Calculated properties

When Zr2CoIr3In2 (C222) is calculated with DFT-LDA, the theoretical energy band gap is 0.00 eV.
When In2N4ScY (No. 139) (at a pressure of 8 GPa) is calculated with DSH+SOC, the theoretical energy band gap is 1.24 eV.
We ran DFT-LDA on InMgNi (No. 107) and found that its theoretical energy band gap is 0.00 eV.
When O8PVY2 (No. 119) is calculated with MN15-L, the theoretical energy band gap is 3.88 eV.
When AgAl2CuO4 (No. 187) (under biaxial strain of -3.6% in the (0001) plane) is calculated with hybrid DFT (HSE06), the theoretical energy band gap is 2.40 eV.
When Ag2Bi2KNa2Rb (No. 6) is calculated with hybrid DFT (HSE06), the theoretical energy band gap is 0.90 eV.
When MgNiY2 (No. 123) (same cell size and shape as Y2NiZn) is calculated with HISS, the theoretical energy band gap is 0.00 eV.
We ran hybrid DFT (HSE06) on Ta2TiW3 (Cmmm) and found that its theoretical energy band gap is 0.00 eV.
We ran TASK on Al2As2GaSb (No. 119) (+0.75% uniaxial strain parallel to [100]) and found that its theoretical energy band gap is 1.80 eV.
We ran rev-vdW-DF2 on germanium diphosphide (No. 205) and found that its theoretical energy band gap is 0.00 eV.
When BaSr3Cu2O4Se2 (I4mm) is calculated with LDA+U, the theoretical energy band gap is 0.00 eV.
We ran TASK on Ba4Se3Te (No. 139) and found that its theoretical energy band gap is 3.28 eV.
When Ta2WSiC4 (P3m1) (+1.6% biaxial strain in the (0001) plane) is calculated with HSEsol, the theoretical energy band gap is 0.00 eV.
We ran HISS on Al3PtTiW (No. 38) (-3% uniaxial deformation along [010], cell otherwise fixed) and found that its theoretical energy band gap is 0.00 eV.
When wurtzite aluminium antimonide is calculated with hybrid DFT (HSE06), the theoretical energy band gap is 1.61 eV. In the lab, AlSb (F-43m) shows a band gap of 1.62 eV (300 K).
We ran LAK on Co2FeSi (Fm-3m) (-1.2% uniaxial strain along [001]) and found that its theoretical energy band gap is 0.00 eV.